DFT results

r2SCAN predicts that one H2O molecule incorporated in a-Ga<sub>2</sub>O<sub>3</sub> (intact or as two OH groups) (at a site beside a void where it rests at charge 0 as two hydroxyls, with O bonded to Ga at 1.89 Å, Ga at 2.10 Å, and O bonded to Ga at 1.87 Å, Ga at 1.90 Å) (remark: a learned potential made the glass; not checked against measurements, and a related check on crystals missed; one site in one model; includes a lasting rearrangement of the glass) has an energy of the dissociated state (two OH groups) relative to the molecular state of -0.64 eV.
HSE06 (relaxed in HSE06) predicts that one added water molecule (whole or as two hydroxyls) in amorphous In-Ga oxide (In:Ga = 1:5) (mean over sites beside voids) (remark: a learned potential made the glass; not checked against measurements, and a related check on crystals missed) has an energy of the dissociated state (two OH groups) relative to the molecular state of -0.37 eV.